Computed values

We ran MACE-MPA-0 (machine-learned potential) on cubic VReFe4 (F-43m) ((001) in-plane biaxial strain of +2%) and found that its cell volume per atom is 12.3 Å³ per atom. When CaAu2GeS2Se2 (C2) (-1.2% biaxial strain in the (100) plane) is calculated with rev-vdW-DF2, the cell volume per atom is 24.5 Å³ per atom. We ran SevenNet-0 (machine-learned potential) on tetragonal CaMg2Ag4 (I4/mmm) and found that its cell volume per atom is 21.1 Å³ per atom. When monoclinic Ag2HgGeSeTe3 (Cm) (Cm chemical order, 50% hetero-pairs) is calculated with PBEsol, the cell volume per atom is 29.8 Å³ per atom. We ran PET-OMat-S (machine-learned potential) on monoclinic Ru4Cu3Al3 (Cm) and found that its cell volume per atom is 13.3 Å³ per atom. When trigonal BaCuSO6 (P312) is calculated with MACE-MPA-0 (machine-learned potential), the cell volume per atom is 13.6 Å³ per atom. When Ta7Ni (Im-3m) is calculated with HSE06, the cell volume per atom is 17.1 Å³ per atom. When rhombohedral CBrN (R3m) is calculated with LDA, the cell volume per atom is 19.1 Å³ per atom. When rhombohedral RuInF6 (R-3m) is calculated with r2SCAN (remark: not the ground state), the cell volume per atom is 15.2 Å³ per atom. We ran r2SCAN on MgTl2HfTe4 (P4/nbm) and found that its cell volume per atom is 34.1 Å³ per atom. When C12H16Cl2AgN4O8 (P-1) is calculated with HSE06+D3(BJ), the cell volume per atom is 9.9 Å³ per atom. When tetragonal ordered MgS0.375Se0.5Te0.125 (P4/mmm) is calculated with PBEsol, the cell volume per atom is 19.9 Å³ per atom.